According to r2SCAN meta-GGA, sodium at the Σ5 (310)[001] symmetric tilt grain boundary in fcc copper (substituting on the most compressed Cu site, one solute atom per 0.81 nm²) (remark: this method missed its lab check) has a segregation energy from a substitutional site in bulk Cu (negative if bound) of -0.18 eV.